Simulation summary

| Compound | Space group | Case | Method | Result |
|---|---|---|---|---|
| Tl2WBr6 | No. 225 | - | MACE-MPA-0 (machine-learned potential) | volume 33.2 Å³/atom |
| Cr2Br7Cl | No. 8 | - | r²SCAN+rVV10 | mean distance from the Cr site to its 7 nearest neighbours 2.610 Å |
| Mg4ZnHgAs4 | No. 156 | ε_[0001] = -3%, uniaxial | TPSS | calculated band gap 0.21 eV |
| RbKC2O2 | Cmcm | +3% uniaxial strain along [010] | r²SCAN | volume 17.8 Å³/atom |